DFT results

A surface O atom (bonded to 3 Hf, and to Si of the adsorbate; 1.4 Å below the adsorbate-free surface's top heavy atom) beside intact adsorbed SiH2(NMe2)2 on OH-terminated m-HfO₂(1̄11) (terminal OH: 2.3 nm⁻², bridging OH: 2.3 nm⁻²) (adsorption density 0.76 nm⁻²) was studied in HSE06 ΔSCF on r²SCAN+rVV10 geometries (remark: its lab check passed, but had no case like this; a bond of the surface opens), where its O 1s BE (vs. E_vac of the adsorbate-free surface, one-point calibration to experiment) equals 536.04 eV and its O 1s relative binding energy (substrate line set to zero) equals 0.84 eV.
Within PBEsol ΔSCF on r²SCAN+rVV10 geometries, a surface O atom (bonded to 2 H and Zn; donating an H bond to O; 0.6 Å above the adsorbate-free surface's top heavy atom) beside intact adsorbed CO on hydroxylated wurtzite ZnO(0001) surface with 5.6 OH per nm² in bridge sites (adsorption density 0.92 nm⁻²) (remark: the slab has an unscreened polarization field; the slab's own field lowers the top's lines by roughly 0.2 eV against the substrate's; a bond of the surface opens) is found to have an O 1s BE (vs. E_vac of the adsorbate-free surface, one-point calibration to experiment) of 536.65 eV and an O 1s relative binding energy (substrate line set to zero) of 3.12 eV.
Within r²SCAN ΔSCF on r²SCAN+rVV10 geometries, a surface O atom (bonded to H and Zr, and to C of the adsorbate; 0.4 Å above the adsorbate-free surface's top heavy atom) beside intact adsorbed benzaldehyde on hydroxylated monoclinic ZrO₂(1̄11) surface (4.5 bridging OH/nm²) (adsorption density 0.75 nm⁻²) (remark: its lab check passed, but had no case like this; a bond of the surface opens) is found to have an O 1s BE (vs. E_vac of the adsorbate-free surface, one-point calibration to experiment) of 537.71 eV, an O 1s relative binding energy (substrate line set to zero) of 3.05 eV, an O 1s core-level shift excluding final-state screening, relative to the same line of the substrate of 1.90 eV and a final-state term of ΔEB(O 1s) relative to the substrate peak of 1.15 eV.
Within HSE06 ΔSCF on r²SCAN+rVV10 geometries, an O atom (in CoHO2; bonded to H and O) of the adsorbed product of the step O-Co(C5H5)* + H2O2 → O-Co(OOH)* + CpH (earlier: CoCp2 binds at O-H and loses Cp as CpH) on (101)-oriented α-cristobalite SiO₂ with a single-silanol surface concentration of 4.9 × 10¹⁴ cm⁻² (adsorption density 0.61 nm⁻²) (remark: its lab check passed, but had no case like this; the product may have lower forms) is found to have an O 1s BE (vs. E_vac of the adsorbate-free surface, one-point calibration to experiment) of 538.61 eV and an O 1s relative binding energy (substrate line set to zero) of 0.66 eV.
Within r²SCAN ΔSCF on r²SCAN+rVV10 geometries, a surface O atom (bonded to H and 2 Al, and to Al of the adsorbate; donating an H bond to O; 0.2 Å above the adsorbate-free surface's top heavy atom) beside the adsorbed product of the step O-H* + AlMe3 → O-AlMe2* + CH4 on hydroxylated α-Al₂O₃(0001) (15.3 bridging OH/nm²) (adsorption density 0.73 nm⁻²) (remark: its lab check passed, but had no case like this; the product may have lower forms) is found to have an O 1s BE (vs. E_vac of the adsorbate-free surface, one-point calibration to experiment) of 536.73 eV, an O 1s relative binding energy (substrate line set to zero) of 2.49 eV, an O 1s core-level shift excluding final-state screening, relative to the same line of the substrate of 1.85 eV and a final-state term of ΔEB(O 1s) relative to the substrate peak of 0.64 eV.